| crystal | system | theory | remark | energy of the transition state relative to the neutral passivated site alone and HCl in the gas [eV] |
|---|---|---|---|---|
| an As dangling bond (backed by one As, one Ga and one In) near the interface of Al2O3 on As-terminated In0.5Ga0.5As(001) | 1.4 Å into the In0.5Ga0.5As from interface 2, the lower As-terminated (001) face of In0.5Ga0.5As against Al2O3, total charge 0, reaction: among the atoms of As-H + HCl, a step that breaks As-H, As-H and Ga-As and forms As-As and H-H | hybrid DFT (HSE06) | one path at one site in one model; a more direct path may be much lower; not checked against measurements | 1.37 |